Q: What does PBEsol give for ordered Si2.5Sn1.5C (Cm) (at 10 GPa)?
A: The calculated band gap is 0.00 eV.

Task: estimate the vdW-DF3-opt1 result for In2MgGeN4 (Pmm2).
Answer: calculated band gap 0.00 eV

Q: What does r²SCAN give for intermetallic Au2AgCu2Ga2 (C2/m)?
A: The calculated band gap is 0.00 eV.

Task: estimate the evGW@r2SCAN result for C4H9NO2Se (P-1) (on the lattice of C4H9NO2S).
Answer: calculated band gap 7.71 eV

Task: estimate the DSH result for C5H8N4O4 (Cc) (at 2 GPa).
Answer: calculated band gap 7.09 eV

Q: What does HSE06+D3 give for C3H5N9 (P-1) (-3% biaxial strain in the (001) plane)?
A: The calculated band gap is 4.66 eV.

Task: estimate the r²SCAN result for AgCd2GaS4 (Pmn21) (-3.6% uniaxial strain along [001], other dimensions held).
Answer: calculated band gap 1.72 eV
In experiments on unstrained AgCd2GaS4 (orthorhombic, Pmn21), the optical gap is 2.15 eV (300 K).

Task: estimate the HSE06 result for AgMnInTe3 (Cm) (spins 120° spiral).
Answer: calculated band gap 1.42 eV